Calculated properties

## decomposition step of surface-bound cyclic CH(O)CH2CH2CHCHCH to cyclic CH(O)CH2CHCHCHCH plus adsorbed H on Ru(10-15)
harmonic transition-state theory on RPBE//rev-vdW-DF2 results
lg(k_fwd/s⁻¹) at 200 °C: 10.9
lg(k_fwd/s⁻¹) at 300 °C: 11.3
lg(k_fwd/s⁻¹) at 400 °C: 11.6
base-10 logarithm of the per-site reverse rate constant in s⁻¹ at 300 °C and unit coverages: 7.4

## Si27C18O45H54 model of organosilicate glass (SiCOH) with a methyl-to-silicon ratio of 2:3, reaction Si-CH3 + H2S → Si-SH + CH4 of one molecule with one Si-CH3 bond, product configuration for a single 1.83 Å bond chosen for a low saddle-point energy, initial neighbours 3 O and 1 C for the attacked Si, 3 H and 1 Si for the leaving C, angles to the bond at the latter 111°, 111° and 111°
r²SCAN+rVV10 results
remark: the glass is a bond-switching model
internuclear distance r between the attacked silicon and the sulfur of the attacking molecule: 2.11 Å

## pristine molybdenum (110) substrate, surface Mo atom (bonded to 10 Mo, and to N and C of the adsorbate; 0.1 Å above the adsorbate-free surface's top heavy atom) beside the adsorbed product of the step NMe2* → MeN=CH2* + H* (earlier: NMe2 is adsorbed alone), at a coverage of 0.89/nm²
RPBE ΔSCF on r²SCAN+rVV10 geometries results
remark: its lab check passed, but had no case like this; the product may have lower forms
binding energy of the Mo 3d5/2 photoemission line (zero at the Fermi level, calibrated using one measured line): 227.88 eV
Mo 3d5/2 CLS relative to the substrate component: -0.01 eV

## gaseous Hf(NMe2)(OH), name: (dimethylamido)(hydroxo)hafnium
B2GP-PLYP-D3(BJ)//ωB97X-D3(BJ) results
remark: not checked against measurements
first vertical ionization energy: 6.33 eV
IP_ad: 6.02 eV
adiabatic EA: 0.06 eV
vertical detachment energy of the anion: 0.28 eV